Simulation summary

ScLuBiAlO6 (#146) was studied in DFT-PBE, where its density equals 7.338 g/cm³, its mean distance to the nearest neighbour equals 2.043 Å, its lattice constant a equals 5.533 Å and its lattice constant c equals 14.13 Å. Within DFT-PBE, NaLaHf2Se6 (#38) is found to have a density of 5.750 g/cm³, a mean distance to the nearest neighbour of 2.680 Å, a lattice constant a of 10.41 Å, a lattice constant b of 7.241 Å, a lattice constant c of 7.605 Å and a mean distance from the Se site to its 2 nearest neighbours of 2.630 Å. Within DFT-PBE, Al2SiO5 (#15) is found to have a density of 3.829 g/cm³, a mean distance to the nearest neighbour of 1.804 Å, a lattice constant a of 9.529 Å, a lattice constant b of 4.735 Å, a lattice constant c of 6.722 Å and a β of the conventional cell of 112.1 °. Measurements on Al2SiO5 (β) find a density of 3.25 g/cm³. Cs2YAuCl6 (#225) was studied in DFT-PBE, where its density equals 3.987 g/cm³, its mean distance to the nearest neighbour equals 2.894 Å, its lattice constant a equals 10.84 Å and its mean distance from the Cs site to its 12 nearest neighbours equals 3.833 Å.